Simulation summary

| Formula | Functional | Remark | Result |
|---|---|---|---|
| As19Sb42Se39 glass | r2SCAN+rVV10 | a learned potential made the glass | harmonic heat capacity (100 K) 0.198 J/(g K); harmonic heat capacity (150 K) 0.227 J/(g K); harmonic heat capacity (200 K) 0.240 J/(g K); harmonic heat capacity (250 K) 0.247 J/(g K); harmonic heat capacity (300 K) 0.250 J/(g K); harmonic heat capacity (400 K) 0.254 J/(g K) |
| amorphous ZnMgSnInOx (Zn:Mg:Sn:In = 36:27:22:15) | r2SCAN+rVV10 | a learned potential made the glass | harmonic heat capacity (500 K) 0.549 J/(g K); harmonic heat capacity (600 K) 0.565 J/(g K) |
| amorphous C51Si31N18 at 2.903 g/cm³ | r2SCAN+rVV10 | a learned potential made the glass | harmonic heat capacity (500 K) 1.05 J/(g K); harmonic heat capacity (600 K) 1.14 J/(g K) |
| As28Ge17Se55 glass | r2SCAN+rVV10 | a learned potential made the glass | harmonic heat capacity (100 K) 0.220 J/(g K); harmonic heat capacity (150 K) 0.265 J/(g K); harmonic heat capacity (200 K) 0.288 J/(g K); harmonic heat capacity (250 K) 0.300 J/(g K); harmonic heat capacity (300 K) 0.307 J/(g K); harmonic heat capacity (400 K) 0.315 J/(g K) |